Simulation summary

[r2SCAN] Dy2MgGe2(001) in P4/mbm, no. 127, MgGe2 termination above 2 Dy: work function = 4.3 eV
[r2SCAN] NdFe4Sb12 in Im-3, (100) surface, ending in 4 Sb over 4 Fe: work function = 4.7 eV
[r2SCAN+rVV10] La5Sb3Br(0001) in P63/mcm, no. 193, 2 La (out of La2Br) termination above La3Sb3: work function = 2.5 eV
[r2SCAN] YMn4Al8(110) in I4/mmm, no. 139, 2 Al termination above 2 Al and YMn2: work function = 4.4 eV
[r2SCAN] Hf2Pd2InBi in I-42d, (001) surface, ending in 2 Pd over Hf2InBi: work function = 3.8 eV
[r2SCAN] perovskite-type LuRh3B(111), LuRh3 termination above B: work function = 4.5 eV
[r2SCAN] Ru2P in Pnma, (210) surface, ending in RuP over Ru: work function = 4.8 eV
[r2SCAN] Li3Pd(100) in Fm-3m, no. 225, 2 Li termination above LiPd: work function = 3.0 eV
[r2SCAN] Y2Rh3Ge(0001) in R-3m, no. 166, Y termination above 3 Rh: work function = 2.4 eV
[r2SCAN] DyZn12 in I4/mmm, (100) surface, ending in Zn over Zn and 4 Zn: work function = 4.2 eV
[r2SCAN] VW3(111) in Fm-3m, no. 225, half a layer of V termination above W: work function = 4.0 eV
[r2SCAN] CaZn2In in Pmma, (101) surface, ending in Ca over Zn: work function = 2.8 eV
[r2SCAN] Cr4As3 in Cm, (20-1) surface, ending in Cr over CrAs: work function = 3.9 eV
[r2SCAN] ScIr3Si7 in R-3c, (11-23) surface, ending in Si over 2 Si: work function = 4.9 eV
[r2SCAN] C14 TiCr2(10-10), Ti2Cr termination above 2 Cr: work function = 4.0 eV
[r2SCAN] YAu3Si2(001) in C2/m, no. 12, Au termination above Au and Si: work function = 4.5 eV